DFT results

DFT (r2SCAN) run on monoclinic Fe11Si (C2/m) finished: near-Fermi-level density of states (DOS, window half-width ≈ 0.4 eV) = 0.586 states/eV per atom, spin polarisation in the vicinity of the Fermi level = -40.44 %, largest single-site spin moment (m_max) = 2.805 μB
GAM run on cubic CoInSb (F-43m), substitutional Ir impurity at the Co site (Ir_Co), 1 in 8 finished: near-Fermi-level density of states (DOS, window half-width ≈ 0.4 eV) = 0.751 states/eV per atom
DFT (PBEsol) run on Co5Cu2 (C2/m) finished: near-Fermi-level density of states (DOS, window half-width ≈ 0.4 eV) = 0.960 states/eV per atom, spin polarisation in the vicinity of the Fermi level = -60.04 %, largest single-site spin moment (m_max) = 1.613 μB
vdW-DF-cx run on hexagonal In4Ir2Y3 (P-6) finished: near-Fermi-level density of states (DOS, window half-width ≈ 0.4 eV) = 0.576 states/eV per atom
hybrid DFT (HSE06) run on Ti6Ni7Al16 (Fm-3m), neutral Al vacancy (12-fold site), 29-atom cell finished: near-Fermi-level density of states (DOS, window half-width ≈ 0.4 eV) = 0.272 states/eV per atom
DFT (PBEsol) run on Eu4NiPtCu2Al8 (Cm) finished: near-Fermi-level density of states (DOS, window half-width ≈ 0.4 eV) = 2.042 states/eV per atom, spin polarisation in the vicinity of the Fermi level = 76.44 %, largest single-site spin moment (m_max) = 6.723 μB, energy relative to the composition-weighted average of Eu2PtCuAl4 and Eu2NiCuAl4 in their Amm2 forms = 0.807 meV/atom
hybrid DFT (HSE06) run on rhombohedral AlGa3Ni3Pd (R3), neutral C in an interstitial position (C_i), 32-atom cell finished: near-Fermi-level density of states (DOS, window half-width ≈ 0.4 eV) = 0.169 states/eV per atom
r2SCAN+D3(BJ) run on Ta2Pt2Se5Te3 (P3m1), Br substituting for Se (site 5 of 5), 1 in 20 finished: near-Fermi-level density of states (DOS, window half-width ≈ 0.4 eV) = 0.402 states/eV per atom
r2SCAN+SOC run on alpha-MoB2 finished: near-Fermi-level density of states (DOS, window half-width ≈ 0.4 eV) = 0.482 states/eV per atom
hybrid DFT (HSE06) run on monoclinic Zn5YMg7 (Cm) finished: near-Fermi-level density of states (DOS, window half-width ≈ 0.4 eV) = 0.261 states/eV per atom
DFT (r2SCAN) run on TaMoN (P4/nmm), Re substituting for Ta, 1 in 8 finished: near-Fermi-level density of states (DOS, window half-width ≈ 0.4 eV) = 0.319 states/eV per atom
DFT (r2SCAN) run on tetragonal Al3Co4Hf (P4/mmm), neutral Co on the Hf site (Co_Hf), 32-atom cell finished: near-Fermi-level density of states (DOS, window half-width ≈ 0.4 eV) = 0.423 states/eV per atom, spin polarisation in the vicinity of the Fermi level = 26.40 %, total spin magnetic moment of the cell = 10.13 μB, largest single-site spin moment (m_max) = 2.198 μB
WC run on trigonal ordered Sn0.5Si1.5GeC (P3m1) finished: near-Fermi-level density of states (DOS, window half-width ≈ 0.4 eV) = 0.122 states/eV per atom
rVV10 run on GeBiGaTe4 (C2/m) finished: near-Fermi-level density of states (DOS, window half-width ≈ 0.4 eV) = 0.429 states/eV per atom
DFT (PBEsol) run on hexagonal SnGaHf4N2 (P-6m2), neutral Hf on the Ga site (Hf_Ga), 32-atom cell finished: near-Fermi-level density of states (DOS, window half-width ≈ 0.4 eV) = 0.409 states/eV per atom
HSE12s run on tetragonal RhNb8 (I4/mmm), neutral Nb vacancy defect (Vac_Nb) (next to 13 Nb and 1 Rh), 27-atom cell finished: near-Fermi-level density of states (DOS, window half-width ≈ 0.4 eV) = 0.755 states/eV per atom
DFT (r2SCAN) run on orthorhombic Ti2Zr4Ge3 (Amm2) finished: near-Fermi-level density of states (DOS, window half-width ≈ 0.4 eV) = 0.667 states/eV per atom, energy relative to the composition-weighted average of Zr2Ge and Ti2Ge in their P-62m forms = 116.1 meV/atom
optPBE-vdW run on tetragonal V5S4 (I4/m), substitutional Ru impurity at the vanadium site (Ru_V) (7-fold site), 20% Ru finished: near-Fermi-level density of states (DOS, window half-width ≈ 0.4 eV) = 0.674 states/eV per atom
DFT (r2SCAN) run on rhombohedral MgB (R-3m) finished: near-Fermi-level density of states (DOS, window half-width ≈ 0.4 eV) = 0.208 states/eV per atom
HSE06+D3(BJ) run on orthorhombic Mo3TiSe6Te2 (Imm2), substitutional P impurity at the Se site (P_Se) (next to 3 Mo), 1 in 12 finished: near-Fermi-level density of states (DOS, window half-width ≈ 0.4 eV) = 0.302 states/eV per atom
DFT (LDA) run on tetragonal In6Pt (P4/mmm), substitutional Pd impurity at the Pt site (Pd_Pt), 1 in 4 finished: near-Fermi-level density of states (DOS, window half-width ≈ 0.4 eV) = 0.458 states/eV per atom
r2SCAN+SOC run on MoSi2-type Au2Al (I4/mmm), Ge substituting for Al, 1 in 16 finished: near-Fermi-level density of states (DOS, window half-width ≈ 0.4 eV) = 0.240 states/eV per atom
DFT (r2SCAN) run on tetragonal Ag2Pd9Nb (P4/mmm), neutral Pd on the Ag site (Pd_Ag), 24-atom cell finished: near-Fermi-level density of states (DOS, window half-width ≈ 0.4 eV) = 0.821 states/eV per atom
DFT (LDA) run on BC2V6 (R-3) finished: near-Fermi-level density of states (DOS, window half-width ≈ 0.4 eV) = 0.772 states/eV per atom